Computed values

With HSE06 hybrid DFT, we obtain for the (100) surface of Au5BiS4 (P-1) (8.1 Å film) (remark: doubtful: this k-mesh is coarse for a metal) an electron affinity of 4.17 eV.

With HSE03, we obtain for the (11-20) surface of NiGeO3 (R-3) (9.9 Å film) an electron affinity of 4.51 eV.

Calculations on the (1 0 0) surface of As1 Ca2 Mg1 Sb1 (Cmc2$_1$) (film thickness 8.8 Å) with HSE12s+SOC yield an electron affinity of 2.88 eV.

Calculations on a sheet of Ge2SeTe (Pmc21) (2 layers) with HSE06 hybrid DFT (remark: doubtful) yield an electron affinity of 3.44 eV.

Calculations on the (1 1 0) surface of Ba1 H4 Mg1 (Cmcm) (film thickness 7.9 Å) with HSE06 hybrid DFT yield an electron affinity of 0.84 eV.

Calculations on the (11$\bar{2}$0) surface of As2 O6 Ra1 (P$\bar{3}$1m) (film thickness 9.9 Å) with r2SCAN meta-GGA yield an electron affinity of 3.49 eV.

Calculations on the (110) surface of Ba2SeTe (P4/mmm) (10.1 Å film) with DFT (PBEsol) yield an electron affinity of 2.66 eV.

With HSE03, we obtain for the (100) surface of Ag2AlBSe4 (I-4) (11.5 Å film) an electron affinity of 4.73 eV.